| compound | case | theory | remark | result |
|---|---|---|---|---|
| a-Al2O3 slab with 7.2 surface OH per nm² | reaction O-H* + acetone → O-(acetone·H)*, surface cell area 1.11 nm², p = 10 Pa | transition-state theory on r2SCAN+rVV10 | this method missed its lab check on sticking probabilities; includes a surface proton's move; one patch of a glass that a learned potential made; the slab has a lower form; with estimated vibrations | log10 of the first-order pre-exponential factor for reaction of the adsorbed species in s⁻¹ at 250 °C 12.0; log10 k_fwd (k_fwd in s⁻¹, adsorbed reactant) at 250 °C 1.2 |
| a-Si3N4 with an areal density of 4.3 per nm² for NH2 and 4.3 per nm² for NH | reaction N-H* + Ru(EtCp)(dmpd) → N-Ru(dmpd)* + EtCpH (Ru(EtCp)(dmpd) = (2,4-dimethylpentadienyl)(ethylcyclopentadienyl)ruthenium) at a full inhibitor layer of butanal (bound by butanal → C4H8O*; 0.9 per nm²), surface cell area 1.16 nm², p = 10 Pa | transition-state theory on r2SCAN+rVV10 | not checked against measurements; crowded by its periodic images; its edge-sharing tetrahedra may be unusually reactive; one patch of a glass that a learned potential made; the slab has a lower form; with estimated vibrations | log10 of the first-order pre-exponential factor for reaction of the adsorbed species in s⁻¹ at 250 °C 12.4; log10 k_fwd (k_fwd in s⁻¹, adsorbed reactant) at 250 °C -6.4 |
| SiOCH modeled as methylated amorphous SiO2 with 2.8 Si-CH3 and 1.4 OH groups per nm², following O-H* + MoOF4 → O-MoOF3* + HF | reaction MoOF3* + H2 → MoHF3(OH)*, surface cell area 1.45 nm², p = 10 Pa | transition-state theory on r2SCAN+rVV10 | not checked against measurements; one patch of a glass that a learned potential made; the adsorbed and transition states count from slightly different forms of the surface; the reference surface relaxed to a lower form; the slab may have a lower form; with estimated vibrations | log10 of the first-order pre-exponential factor for reaction of the adsorbed species in s⁻¹ at 250 °C 11.3; log10 k_fwd (k_fwd in s⁻¹, adsorbed reactant) at 250 °C -8.8 |
| bare (110) face of tungsten | reaction Hf(NEtMe)4 → C12H31HfN4* + H* (by C-H scission; Hf(NEtMe)4 = tetrakis(ethylmethylamido)hafnium) at a full inhibitor layer of butylphosphonic acid (bound by BuPO3H2 → PC4H10O3* + ½ H2; 5.4 per nm²), surface cell area 1.48 nm², p = 10 Pa | transition-state theory on r2SCAN+rVV10 | not checked against measurements; from a constrained structure, not a true saddle; with estimated vibrations | log10 of the first-order pre-exponential factor for reaction of the adsorbed species in s⁻¹ at 250 °C 9.4; log10 k_fwd (k_fwd in s⁻¹, adsorbed reactant) at 250 °C -62.9 |
| bare (111) face of copper | reaction [C4H9S]* + Si2Cl6 → Cl* + [C4H9S]Si(SiCl3)Cl2 at a full inhibitor layer of butanethiol (bound by BuSH → C4H9S* + ½ H2; 6.1 per nm²), surface cell area 1.48 nm², p = 10 Pa | transition-state theory on r2SCAN+rVV10 | not checked against measurements; a surface atom is drawn up, over an unknown barrier; an inhibitor lifts off the surface, over an unknown barrier; from a constrained structure, not a true saddle; with estimated vibrations | log10 of the first-order pre-exponential factor for reaction of the adsorbed species in s⁻¹ at 400 °C 13.0; log10 k_fwd (k_fwd in s⁻¹, adsorbed reactant) at 400 °C -11.8 |
| H/Ge(100)-(2×1) at one H per dimer atom | reaction Ge-H* + SiMe3(NMe2) → Ge-NMe2* + SiHMe3 (SiMe3(NMe2) = (dimethylamino)trimethylsilane), surface cell area 1.28 nm², p = 10 Pa | transition-state theory on r2SCAN+rVV10 | this method missed its lab check on sticking probabilities; with estimated vibrations | log10 of the first-order pre-exponential factor for reaction of the adsorbed species in s⁻¹ at 250 °C 11.0; log10 k_fwd (k_fwd in s⁻¹, adsorbed reactant) at 250 °C -4.7 |
| bare Mo(110) | reaction Hf(NMe2)4 → C8H23HfN4* + H* (by C-H scission; Hf(NMe2)4 = tetrakis(dimethylamido)hafnium) at a full inhibitor layer of butylphosphonic acid (bound by BuPO3H2 → PC4H10O3* + ½ H2; 5.9 per nm²), less one molecule per cell,, 1.54 nm² cell, gas at 10 Pa | transition-state theory on r2SCAN+rVV10 | not checked against measurements; a structure isn't fully relaxed; from a constrained structure, not a true saddle; the inhibitors move aside, over an unknown barrier; the reference layer relaxed to a lower form; with estimated vibrations | log10 of the first-order pre-exponential factor for reaction of the adsorbed species in s⁻¹ at 250 °C 9.1; log10 k_fwd (k_fwd in s⁻¹, adsorbed reactant) at 250 °C -57.0 |
| bare (0001) face of ruthenium | reaction [C6H17N2Si]* + Ru(EtCp)(NC4H4) → EtCp* + [C6H17N2Si]Ru(NC4H4)* (Ru(EtCp)(NC4H4) = (ethylcyclopentadienyl)(pyrrolyl)ruthenium) at a full inhibitor layer of bis(dimethylamino)dimethylsilane (bound by SiMe2(NMe2)2 → SiC6H17N2* + ½ H2; 1.9 per nm²), surface cell area 1.57 nm², p = 10 Pa | transition-state theory on r2SCAN+rVV10 | not checked against measurements; from a constrained structure, not a true saddle; with estimated vibrations | log10 of the first-order pre-exponential factor for reaction of the adsorbed species in s⁻¹ at 250 °C 12.6; log10 k_fwd (k_fwd in s⁻¹, adsorbed reactant) at 250 °C -27.0 |
| a-TiO2 slab with 4.1 surface OH per nm² | reaction HfCp(NMe2)3 → Hf(C5H5)(NMe2)2* + NMe2* (HfCp(NMe2)3 = (cyclopentadienyl)tris(dimethylamido)hafnium), surface cell area 1.46 nm², p = 10 Pa | transition-state theory on r2SCAN+rVV10 | this method missed its lab check on sticking probabilities; a higher saddle may lie on the way; one patch of a glass that a learned potential made; the adsorbed molecule has a nearly broken bond; with estimated vibrations | log10 of the first-order pre-exponential factor for reaction of the adsorbed species in s⁻¹ at 250 °C 13.1; log10 k_fwd (k_fwd in s⁻¹, adsorbed reactant) at 250 °C 11.1 |
| AlN(0001), with NH2 on three in four of the top Al atoms and NH3 on the rest | reaction N-H* + RuCpEt(CO)2 → N-Ru(C5H5)(CO)2* + C2H6 (RuCpEt(CO)2 = dicarbonyl(cyclopentadienyl)(ethyl)ruthenium), 1.00 nm² cell, gas at 10 Pa | transition-state theory on r2SCAN+rVV10 | this method missed its lab check on sticking probabilities; a lower path may exist; the polar slab has an unscreened field; with estimated vibrations | log10 of the first-order pre-exponential factor for reaction of the adsorbed species in s⁻¹ at 250 °C 13.8; log10 k_fwd (k_fwd in s⁻¹, adsorbed reactant) at 250 °C -13.1 |
| a-HfO2 slab with 6.7 surface OH per nm² | reaction [C4H9S]* + HfCp(NMe2)3 → NMe2* + [C4H9S]Hf(C5H5)(NMe2)2 (HfCp(NMe2)3 = (cyclopentadienyl)tris(dimethylamido)hafnium) at a full inhibitor layer of butanethiol (bound by BuSH + OH* → C4H9S* + H2O; 3.3 per nm²), less one molecule per cell,, surface cell area 1.19 nm², p = 10 Pa | transition-state theory on r2SCAN+rVV10 | not checked against measurements; from a constrained structure, not a true saddle; one patch of a glass that a learned potential made; the constraint may raise the top; the products lie above the transition state; with estimated vibrations | log10 of the first-order pre-exponential factor for reaction of the adsorbed species in s⁻¹ at 250 °C 11.5; log10 k_fwd (k_fwd in s⁻¹, adsorbed reactant) at 250 °C -0.7 |
| (2×1)-reconstructed Si0.5Ge0.5(100) with each dimer atom capped by one H | reaction Si-H* + SiMe3(NMe2) → Si-NMe2* + SiHMe3 (SiMe3(NMe2) = (dimethylamino)trimethylsilane), surface cell area 1.22 nm², p = 10 Pa | transition-state theory on r2SCAN+rVV10 | this method missed its lab check on sticking probabilities; one random arrangement of the alloy; with estimated vibrations | log10 of the first-order pre-exponential factor for reaction of the adsorbed species in s⁻¹ at 250 °C 11.0; log10 k_fwd (k_fwd in s⁻¹, adsorbed reactant) at 250 °C -1.9 |
| H/Si(100)-(2×1) at one H per dimer atom | reaction Si-H* + TiBr4 → Si-TiBr3* + HBr, surface cell area 1.18 nm², p = 10 Pa | transition-state theory on r2SCAN+rVV10 | this method missed its lab check on sticking probabilities; with estimated vibrations | log10 of the first-order pre-exponential factor for reaction of the adsorbed species in s⁻¹ at 250 °C 12.1; log10 k_fwd (k_fwd in s⁻¹, adsorbed reactant) at 250 °C -3.2 |
| amorphous MoO3 with 4.1 × 10¹⁴ OH/cm² (model of Mo native oxide) | reaction O-H* + MoCl5 → O-MoCl4* + HCl at a full inhibitor layer of ethanol (bound by EtOH + OH* → C2H5O* + H2O; 3.4 per nm²), surface cell area 1.46 nm², p = 10 Pa | transition-state theory on r2SCAN+rVV10 | not checked against measurements; from a constrained structure, not a true saddle; one patch of a glass that a learned potential made; the products lie above the transition state; with estimated vibrations | log10 of the first-order pre-exponential factor for reaction of the adsorbed species in s⁻¹ at 400 °C 13.2; log10 k_fwd (k_fwd in s⁻¹, adsorbed reactant) at 400 °C 5.5 |
| bare TiN(100) | reaction [C5H7O2]* + Mo(NMe2)4 → NMe2* + [C5H7O2]Mo(NMe2)3* (Mo(NMe2)4 = tetrakis(dimethylamido)molybdenum) at a full inhibitor layer of acetylacetone (enol) (bound by Hacac → C5H7O2* + ½ H2; 3.4 per nm²), 1.78 nm² cell, gas at 10 Pa | transition-state theory on r2SCAN+rVV10 | not checked against measurements; a structure isn't fully relaxed; from a constrained structure, not a true saddle; its electronic state is in doubt; with estimated vibrations | log10 of the first-order pre-exponential factor for reaction of the adsorbed species in s⁻¹ at 250 °C 8.0; log10 k_fwd (k_fwd in s⁻¹, adsorbed reactant) at 250 °C -30.2 |
| a-InGaZnO4 slab with 6.9 surface OH per nm² | reaction O-H* + HfCl4 → O-HfCl3* + HCl at a full inhibitor layer of butanethiol (bound by BuSH + OH* → C4H9S* + H2O; 5.2 per nm²), surface cell area 1.16 nm², p = 10 Pa | transition-state theory on r2SCAN+rVV10 | not checked against measurements; a higher saddle may lie on the way; from a constrained structure, not a true saddle; one patch of a glass that a learned potential made; the slab has a lower form; the true top may be higher; with estimated vibrations | log10 of the first-order pre-exponential factor for reaction of the adsorbed species in s⁻¹ at 250 °C 13.1; log10 k_fwd (k_fwd in s⁻¹, adsorbed reactant) at 250 °C 2.2 |
| a-Ta2O5 slab with 4.7 surface OH per nm² | reaction O-[C4H12NSi]* + Hf(NMe2)4 → O-Hf(NMe2)3* + [C4H12NSi]NMe2 (Hf(NMe2)4 = tetrakis(dimethylamido)hafnium) at a full inhibitor layer of bis(dimethylamino)dimethylsilane (bound by SiMe2(NMe2)2 + H* → SiC4H12N* + C2H7N; 3.1 per nm²), less one molecule per cell,, surface cell area 1.27 nm², p = 10 Pa | transition-state theory on r2SCAN+rVV10 | not checked against measurements; from a constrained structure, not a true saddle; one patch of a glass that a learned potential made; other bonds change too; the slab has a lower form; the true top may be higher; with estimated vibrations | log10 of the first-order pre-exponential factor for reaction of the adsorbed species in s⁻¹ at 250 °C 8.5; log10 k_fwd (k_fwd in s⁻¹, adsorbed reactant) at 250 °C -6.1 |
| hydroxylated m-ZrO2(-111), bridging OH coverage 4.5 nm⁻² | reaction O-[C4H12NSi]* + MoO2Cl2 → O-MoOCl2(O[C4H12NSi])* at a full inhibitor layer of bis(dimethylamino)dimethylsilane (bound by SiMe2(NMe2)2 + H* → SiC4H12N* + C2H7N; 2.3 per nm²), less one molecule per cell,, surface cell area 1.33 nm², p = 10 Pa | transition-state theory on r2SCAN+rVV10 | not checked against measurements; with estimated vibrations | log10 of the first-order pre-exponential factor for reaction of the adsorbed species in s⁻¹ at 400 °C 13.2; log10 k_fwd (k_fwd in s⁻¹, adsorbed reactant) at 400 °C -11.4 |